compound	space group	method	result
Ti₅Co₈Cu₂In₅	I4/m, #87	r2SCAN	bulk modulus 142 GPa
(101)-oriented Co₄RhGa₈ surface	P4/mmm, #123	r2SCAN	surface energy 1.33 J/m2